First-principles data

optB86b-vdW predicts that a bilayer of GaSe-type GaInS2 (S-Ga-In-S from the bottom) on SnSe2 in AbC AbbA stacking (sites lettered from the bottom, anions in capitals, strained to a common lattice) (remark: not checked against measurements) has a valence band maximum relative to the vacuum above of -6.240 eV and a conduction band minimum relative to the vacuum above of -5.584 eV. rev-vdW-DF2 gives a bilayer of HfSSe (S-Hf-Se from the bottom) in AbC AcB stacking (sites lettered from the bottom, anions in capitals) (remark: not checked against measurements) a valence band maximum relative to the vacuum above of -5.868 eV and a conduction band minimum relative to the vacuum above of -5.233 eV. optB86b-vdW gives a bilayer of SnSSe (S-Sn-Se from the bottom) in AbC BcA stacking (site order: bottom to top, uppercase = anion) (remark: not checked against measurements) a valence band maximum relative to the vacuum above of -5.859 eV and a conduction band minimum relative to the vacuum above of -5.383 eV. rev-vdW-DF2 gives a van der Waals homobilayer of GeI2 (twist angle θ = 0°, AbC BcA stacking) (site order: bottom to top, uppercase = anion) (remark: not checked against measurements) a valence band maximum relative to the vacuum above of -5.979 eV and a conduction band minimum relative to the vacuum above of -3.943 eV. HSE06 on r2SCAN+rVV10 geometries predicts that an antiparallel bilayer of H-WTe2 on SnS2 in AbC BaB stacking (stacking sequence read from the bottom up, capital letters denote anions, lattice-matched by strain) (remark: not checked against measurements; rough, as the gap is nearly or fully closed) has a valence band maximum relative to the vacuum above (at K) of -5.056 eV, a share of the valence band maximum on layer 1 from the bottom of 0.00 %, a share of the valence band maximum on layer 2 from the bottom of 100 %, a conduction band minimum relative to the vacuum above (at M) of -4.909 eV, a share of the conduction band minimum on layer 1 from the bottom of 99 % and a share of the conduction band minimum on layer 2 from the bottom of 1 %. DFT-LDA gives Janus monolayer Si2STe of SnS type with Si–S in the top sublayer and Si–Te in the bottom sublayer (optimized from a polar starting geometry) (remark: not checked against measurements; another form is lower than the polar one) a valence band maximum relative to the vacuum above of -4.236 eV and a conduction band minimum relative to the vacuum above of -3.860 eV. GGA-PBEsol predicts that an ordered monolayer of NbOI2-type TaOClI with alternating Cl and I bridges whose metals pair up across Cl (optimized from a polar starting geometry) (remark: not checked against measurements; it has no polar well) has a valence band maximum relative to the vacuum above of -5.466 eV and a conduction band minimum relative to the vacuum above of -4.655 eV. r2SCAN+rVV10 predicts that two-layer MgI2 with antiparallel alignment and atomic planes ordered AbC AcB from bottom to top (site order: bottom to top, uppercase = anion) (remark: not checked against measurements) has a valence band maximum relative to the vacuum above (at Γ) of -6.710 eV, a share of the valence band maximum on layer 1 from the bottom of 53 %, a share of the valence band maximum on layer 2 from the bottom of 47 %, a conduction band minimum relative to the vacuum above (at M) of -2.580 eV, a share of the conduction band minimum on layer 1 from the bottom of 37 % and a share of the conduction band minimum on layer 2 from the bottom of 63 %. rev-vdW-DF2 gives a bilayer of GaSe-type GaInS2 (S-Ga-In-S from the bottom) on SnS2 in AbC AccA stacking (sites lettered from the bottom, anions in capitals, strained to a common lattice) (remark: not checked against measurements) a valence band maximum relative to the vacuum above of -6.682 eV and a conduction band minimum relative to the vacuum above of -5.774 eV. r2SCAN+rVV10 predicts that an In2SSe bilayer of GaSe-type layers in AbbA BaaB stacking, the lower layer S-In-In-Se and the upper Se-In-In-S from the bottom (site order: bottom to top, uppercase = anion) (remark: not checked against measurements) has a valence band maximum relative to the vacuum above (at 0.19 of the way from Γ to K) of -6.249 eV, a share of the valence band maximum on layer 1 from the bottom of 50 %, a share of the valence band maximum on layer 2 from the bottom of 50 %, a conduction band minimum relative to the vacuum above (at Γ) of -4.590 eV, a share of the conduction band minimum on layer 1 from the bottom of 50 % and a share of the conduction band minimum on layer 2 from the bottom of 50 %. GGA-PBEsol predicts that CuLaP2S6 monolayer, CuInP2S6 structure type (relaxed from a polar start, dipole pointing down) (remark: not checked against measurements; another form is lower than the polar one) has a valence band maximum relative to the vacuum above of -6.103 eV and a conduction band minimum relative to the vacuum above of -4.139 eV. r2SCAN+rVV10 gives a stack of two identically oriented MoSi2N4 monolayers in the AbBcBbA BcCaCcB arrangement (anion sites in capitals, lowest plane first, at a biaxial strain of +4%) (remark: not checked against measurements) a valence band maximum relative to the vacuum above (at Γ) of -4.996 eV, a share of the valence band maximum on layer 1 from the bottom of 97 %, a share of the valence band maximum on layer 2 from the bottom of 3 %, a conduction band minimum relative to the vacuum above (at K) of -4.109 eV, a share of the conduction band minimum on layer 1 from the bottom of 0.00 % and a share of the conduction band minimum on layer 2 from the bottom of 100 %. DFT-LDA predicts that a bilayer of H-MoSTe (Te-Mo-S from the bottom) on H-MoSTe (S-Mo-Te from the bottom) in AbA BaB stacking (site order: bottom to top, uppercase = anion) (remark: not checked against measurements) has a valence band maximum relative to the vacuum above of -6.109 eV and a conduction band minimum relative to the vacuum above of -5.203 eV. optB86b-vdW predicts that the AbC AbC-stacked PtSSe/ZrS2 heterobilayer with PtSSe on top, ordered Se-Pt-S from the bottom (stacking sequence read from the bottom up, capital letters denote anions, lattice-matched by strain) (remark: not checked against measurements) has a valence band maximum relative to the vacuum above of -6.517 eV and a conduction band minimum relative to the vacuum above of -6.129 eV. optB86b-vdW gives a bilayer of α-In2Se3-type Ga2Te3 (fourfold side down) in AbBcA CaAbC stacking (site order: bottom to top, uppercase = anion) (remark: not checked against measurements; rough, as the gap is nearly or fully closed; a layer's own planes slip at some shifts, so it may keep its form only by symmetry) a valence band maximum relative to the vacuum above of -5.235 eV and a conduction band minimum relative to the vacuum above of -5.293 eV. PBEsol with spin-orbit coupling gives Janus monolayer Si2SeTe of SnS type with Si–Se in the top sublayer and Si–Te in the bottom sublayer (optimized from a polar starting geometry) (remark: not checked against measurements; rough, as the gap is nearly or fully closed; another form is lower than the polar one) a valence band maximum relative to the vacuum above (at 0.75 of the way from Γ to X) of -3.822 eV and a conduction band minimum relative to the vacuum above (at 0.15 of the way from X to S) of -3.679 eV. rev-vdW-DF2 gives ZrSSe/SnS2 heterobilayer (top/bottom) in AbC/AcB stacking, upper layer S-Zr-Se bottom to top (stacking sequence read from the bottom up, capital letters denote anions, lattice-matched by strain) (remark: not checked against measurements) a valence band maximum relative to the vacuum above of -5.969 eV and a conduction band minimum relative to the vacuum above of -5.558 eV. r²SCAN predicts that the NbOI2-type TaOI2 monolayer (optimized from a polar starting geometry) (remark: not checked against measurements; it has no polar well) has a valence band maximum relative to the vacuum above of -5.272 eV and a conduction band minimum relative to the vacuum above of -4.040 eV. rev-vdW-DF2 predicts that a 6-layer stack of BN in Ab Bc Ca Bc Ab Bc stacking (site order: bottom to top, uppercase = anion) (remark: not checked against measurements) has a valence band maximum relative to the vacuum above of -5.905 eV and a conduction band minimum relative to the vacuum above of -1.805 eV. r²SCAN predicts that Al2SSe2 monolayer, α-In2Se3 structure, sulfur-aluminum-selenium-aluminum-selenium from the bottom (relaxed from a polar seed structure with metal-anion tetrahedra below and octahedra above) (remark: not checked against measurements; another form is lower than the polar one) has a valence band maximum relative to the vacuum above of -6.701 eV and a conduction band minimum relative to the vacuum above of -5.077 eV. DFT-LDA gives a bilayer of PtSSe (S-Pt-Se from the bottom) on PtSSe (Se-Pt-S from the bottom) in AcB CaB stacking (site order: bottom to top, uppercase = anion) (remark: not checked against measurements) a valence band maximum relative to the vacuum above of -5.105 eV and a conduction band minimum relative to the vacuum above of -4.588 eV. rev-vdW-DF2 predicts that an antiparallel bilayer of H-WTe2 on GaS in AbbA BaB stacking (stacking sequence read from the bottom up, capital letters denote anions, lattice-matched by strain) (remark: not checked against measurements) has a valence band maximum relative to the vacuum above of -4.965 eV and a conduction band minimum relative to the vacuum above of -3.940 eV. rev-vdW-DF2 with spin-orbit coupling predicts that a 0°-aligned CdCl2-on-SnSe2 heterobilayer in the AbC AbC registry (stacking sequence read from the bottom up, capital letters denote anions, lattice-matched by strain) (remark: not checked against measurements) has a valence band maximum relative to the vacuum above (at Γ) of -6.016 eV, a share of the valence band maximum on layer 1 from the bottom of 100 %, a share of the valence band maximum on layer 2 from the bottom of 0.00 %, a conduction band minimum relative to the vacuum above (at M) of -5.352 eV, a share of the conduction band minimum on layer 1 from the bottom of 98 % and a share of the conduction band minimum on layer 2 from the bottom of 2 %. rev-vdW-DF2 with spin-orbit coupling predicts that a pair of identically oriented GaS monolayers stacked as AbbA BccB (compressed along the stacking direction at 4 GPa, stacking written bottom first, anions in caps) (remark: not checked against measurements) has a valence band maximum relative to the vacuum above (at 0.17 of the way from Γ to M) of -5.907 eV, a share of the valence band maximum on layer 1 from the bottom of 49 %, a share of the valence band maximum on layer 2 from the bottom of 51 %, a conduction band minimum relative to the vacuum above (at M) of -4.117 eV, a share of the conduction band minimum on layer 1 from the bottom of 51 % and a share of the conduction band minimum on layer 2 from the bottom of 49 %. rev-vdW-DF2 with spin-orbit coupling predicts that monolayer HfSe2 on a polar monolayer of α-In2Se3-type Al2Se3 (1×1 on 1×1 cells, the polar layer strained to fit, the polar layer's dipole towards HfSe2, which lies on its fourfold side) (remark: not checked against measurements; rough, as the gap is nearly or fully closed) has a valence band maximum relative to the vacuum above (at Γ) of -5.150 eV, a share of the valence band maximum on layer 1 from the bottom of 100 %, a share of the valence band maximum on layer 2 from the bottom of 0.00 %, a conduction band minimum relative to the vacuum above (at M) of -5.188 eV, a share of the conduction band minimum on layer 1 from the bottom of 1 % and a share of the conduction band minimum on layer 2 from the bottom of 99 %. optB86b-vdW gives a parallel bilayer of CdI2-type CaBr2 in AbC BcA stacking (sites lettered from the bottom, anions in capitals) (remark: not checked against measurements) a valence band maximum relative to the vacuum above of -7.547 eV and a conduction band minimum relative to the vacuum above of -2.866 eV. rev-vdW-DF2 predicts that a pair of identically oriented GaSe monolayers stacked as AbbA BccB (anion sites in capitals, lowest plane first, at a biaxial strain of +2%) (remark: not checked against measurements) has a valence band maximum relative to the vacuum above of -5.612 eV and a conduction band minimum relative to the vacuum above of -4.652 eV. optB86b-vdW gives a bilayer of ZrSSe (Se-Zr-S from the bottom) on ZrSSe (S-Zr-Se from the bottom) in AbC AbC stacking (sites lettered from the bottom, anions in capitals) (remark: not checked against measurements) a valence band maximum relative to the vacuum above of -5.926 eV and a conduction band minimum relative to the vacuum above of -5.350 eV. DFT-LDA predicts that an SnS-type monolayer of GeTe (relaxed from a polar start) (remark: not checked against measurements) has a valence band maximum relative to the vacuum above of -4.225 eV and a conduction band minimum relative to the vacuum above of -3.646 eV. DFT-LDA predicts that AbbA BccB stacking of GaSe-type Ga2SSe (S-Ga-Ga-Se from the bottom) on GaSe-type Ga2SSe (Se-Ga-Ga-S from the bottom) (site order: bottom to top, uppercase = anion) (remark: not checked against measurements) has a valence band maximum relative to the vacuum above of -5.735 eV and a conduction band minimum relative to the vacuum above of -3.976 eV. r2SCAN+rVV10 predicts that the PtSSe-on-PtSe2 bilayer, AbC BcA stacked, with the PtSSe layer ordered S-Pt-Se upward (stacking sequence read from the bottom up, capital letters denote anions, lattice-matched by strain) (remark: not checked against measurements) has a valence band maximum relative to the vacuum above (at 0.24 of the way from Γ to K) of -5.169 eV, a share of the valence band maximum on layer 1 from the bottom of 65 %, a share of the valence band maximum on layer 2 from the bottom of 35 %, a conduction band minimum relative to the vacuum above (at 0.50 of the way from Γ to M) of -4.256 eV, a share of the conduction band minimum on layer 1 from the bottom of 21 % and a share of the conduction band minimum on layer 2 from the bottom of 79 %. optB86b-vdW gives a bilayer of α-In2Se3-type In2S3 (fourfold side up) on α-In2Se3-type In2S3 (fourfold side down) in AbBcA BaCcB stacking (at +4% biaxial strain, sites lettered from the bottom, anions in capitals) (remark: not checked against measurements) a valence band maximum relative to the vacuum above of -5.537 eV and a conduction band minimum relative to the vacuum above of -5.077 eV.